Simulation summary

## hydroxyl-covered β-Ga₂O₃(010) surface bearing 5.8 terminal and 5.8 bridging OH groups nm⁻², reaction OH* + H2O2 → OOH* + H2O (surface group's replacement), 1.37 nm² supercell
HSE06-D3(BJ)//r²SCAN+rVV10 results
remark: not checked against measurements
adsorption energy prior to reaction, negative for binding: -0.91 eV
reaction energy ΔE, separated reactants → separated products: 0.43 eV
reaction energy from separated reactants to separated products, best site found: -0.10 eV
reaction energy excluding product desorption (separated reactants to adsorbed products): -0.73 eV
product desorption energy: 1.16 eV

## diamond (carbon), As substitutional complexed with a C interstitial (As_C–Cᵢ), charge +2, spin 1/2, about Cs symmetry, nucleus: C with 4 C at 1.48 to 1.58 Å, 2.2 Å from the atom with the most spin, mean of 2 alike
DD-PBE0 on HSE06 geometries results
A_iso(¹³C): 25.0 MHz
¹³C anisotropic hyperfine parameter b (A∥ = a + 2b): 2.55 MHz
N↑ − N↓ in the atom's Voronoi cell: 0.019 electrons